compound & space group & system & theory & remark & spin polarization near E$_F$ [%] & maximum atom-resolved spin moment [μ_B] \\
\hline
Ni8N & Fm-3m & (111) surface, 4.1 Å film & r2SCAN & doubtful & -32.67 & 1.005 \\